Calculated properties

r²SCAN run on c-boron nitride, fluorine at an interstitial site finished: r_min(F–B), charge state q = +1 = 1.37 Å, r_min(F–B), charge state q = 0 = 1.30 Å